Simulation summary

crystal & symmetry & system & method & volume [A^3/atom] \\
\hline
SiGe & P-6m2 & +1.6% biaxial strain in the (10-10) plane & GGA-PBE & 22.6 \\